PBEsol gives an As-for-Se substitution (As_Se) in zinc-blende BeSe [F-43m] (1-in-27 replacement) (remark: doubtful) a total spin magnetic moment of the cell of 0.249 Bohr magnetons and a largest atomic spin magnetic moment of 0.042 Bohr magnetons.
r2SCAN+rVV10 predicts that a C-for-N substitution (C_N) (site 1 of 2) in BN [P-6m2] (with 3.12% carbon) has a total spin magnetic moment of the cell of 1 Bohr magnetons and a largest atomic spin magnetic moment of 0.229 Bohr magnetons.